crystal  space group  theory  absorption of a small sphere in water (400 to 700 nm) [μm²/μm³]  absorption of a small sphere in water (700 to 1350 nm) [μm²/μm³]
AuCuMgPd  F-43m, no. 216  r2SCAN meta-GGA  32  2.6
ScMg2Rh  P4mm  r2SCAN meta-GGA  19  6.4
LaSe6Y5  C2/m, no. 12  r2SCAN meta-GGA  52  6.5
LaSc2In3  P4/mmm  r2SCAN meta-GGA  17  4.4
NiSb2U  P4/nmm, no. 129  r2SCAN meta-GGA  16  4.9
Ni2CuAgN  P4/mmm  r2SCAN meta-GGA  19  7.7
CrMn2Ru  Fm-3m, no. 225  r2SCAN meta-GGA  9.8  3.6
Y5PtZn4  P4/mmm  r2SCAN meta-GGA  19  7.2
AgInMgPt  F-43m, no. 216  r2SCAN meta-GGA  24  2.0
Cu3Au3Ga2  R32  r2SCAN meta-GGA  14  3.9
NiTe2Ti  Cmce, no. 64  r2SCAN+rVV10  13  5.0
InTeY3  P2_1/m, no. 11  r2SCAN+rVV10  21  7.5
MgSc3  Immm, no. 71  r2SCAN meta-GGA  26  6.4
Mg4Pt3Rh  I4/mmm, no. 139  r2SCAN meta-GGA  20  4.0
MgIn15Sn4  P4/mmm  r2SCAN meta-GGA  4.1  1.1
P3PtSr2  Fmmm, no. 69  r2SCAN meta-GGA  13  6.5